Calculated properties

In2 O6 Sb1 Sc1 (space group R3) by DFT (PBEsol) → hole mass (harmonic mean over directions) 3.002 m_e